With rev-vdW-DF2, we obtain for the band of the O-H stretch of weakly hydrogen-bonded OH bonded to Si (one mode per cell) at the reacting site after the step O-H* + SiH2I2 → O-SiH2I* + HI on Q³ α-cristobalite SiO₂(101) surface (4.9 SiOH nm⁻²) (supercell cross-section 1.6 nm²) (remark: the product may have lower forms) a bond length averaged over the stretching bonds of 0.979 Å. Calculations on the band of the Mo-N stretch of N bonded to Mo and Si (mixed with the twist of NH2 bonded to two Si; Si-N stretch of N bonded to Mo and Si; one mode per cell) at the reacting site after the step N-MoF5* + N2H4 → N-MoF4(NHNH2)* + HF (earlier: MoF6 binds at N-H and loses F as HF; one surface proton had also moved) on β-Si3N4(0001) with 6.0 NH2 and 6.0 NH per nm² (1.5 nm² cell) with GGA-PBEsol (remark: the product may have lower forms) yield a bond length averaged over the stretching bonds of 1.776 Å.